Calculated properties

Hg4Po3Te (space group P-43m), (100) surface; r2SCAN+rVV10; surface energy per unit area: 0.2 J/m²
tetragonal Mo₅Si₃(310) (space group #140); DFT-r2SCAN; surface energy per unit area: 2.7 J/m²
Li₅NbP₃(010) (space group #44); DFT-r2SCAN; surface energy per unit area: 0.5 J/m²
AlCo₄Fe₂Si(112) (space group #123); DFT-r2SCAN; surface energy per unit area: 2.5 J/m²
Sr2FeRuO6 (space group P1), (001) surface; DFT-r2SCAN (remark: may be polar); surface energy per unit area: 1.2 J/m²
Nb2W3Mo4 (space group P-3m1), (11-20) surface; DFT-r2SCAN; surface energy per unit area: 3.1 J/m²
B₁₂H₉Mg(11-1) (space group #1); DFT-r2SCAN (remark: may be polar); surface energy per unit area: 0.6 J/m²
ScMo3Mn2Ru6Ga4 (space group R-3m), (10-11) surface; DFT-r2SCAN; surface energy per unit area: 2.3 J/m²
TiFeAl (space group Cmcm), (110) surface; DFT-PBEsol; surface energy per unit area: 2.3 J/m²
BCoMn(001) (space group #51); DFT-r2SCAN; surface energy per unit area: 2.8 J/m²
polar orthorhombic HfO₂(111) (space group #29); DFT-r2SCAN (remark: may be polar); surface energy per unit area: 1.6 J/m²
Ir₅Mn₈Ti(010) (space group #65); DFT-r2SCAN; surface energy per unit area: 2.4 J/m²
Ga₃PtSc₄(311) (space group #38); DFT-r2SCAN; surface energy per unit area: 1.4 J/m²
B₄Ni₃PtTa₄(210) (space group #6), without spin polarization; DFT-r2SCAN; surface energy per unit area: 2.8 J/m²
C₂SbZr₃(0001) (space group #194); DFT-r2SCAN; surface energy per unit area: 1.5 J/m²
Al₂IrO₆(0001) (space group #162); DFT-r2SCAN; surface energy per unit area: 1.4 J/m²
MgMn₂O₂P₂Sr₂(112) (space group #139); DFT-r2SCAN; surface energy per unit area: 1.5 J/m²
FeLi₂N₂(141) (space group #72); DFT-PBEsol; surface energy per unit area: 0.9 J/m²
Ag₇Ti(311) (space group #225); DFT-r2SCAN; surface energy per unit area: 1.1 J/m²
HLi₃O₅W(1-10) (space group #2); DFT-r2SCAN; surface energy per unit area: 0.6 J/m²
As₆B₁₆Cr₃V₃₃(001) (space group #79), without spin polarization; DFT-r2SCAN; surface energy per unit area: 2.4 J/m²
Nb₂Se₉V(010) (space group #2); r2SCAN+rVV10; surface energy per unit area: 0.5 J/m²
CrS2 (space group I-42d), (100) surface; r2SCAN+rVV10; surface energy per unit area: 0.4 J/m²
Ba₂IrO₆Sr(110) (space group #12); DFT-r2SCAN; surface energy per unit area: 1.0 J/m²